Simulation summary

[HSE06@PBE] YAuO2 [P63/mmc], (10-10) surface, 9.2 Å film: calculated smallest direct gap = 3.487 eV
[HSEsol] orthorhombic indium aluminum antimonide In3Al2Sb5(1 0 0) surface [No. 44], 6.8 Å thick film: calculated smallest direct gap = 0.818 eV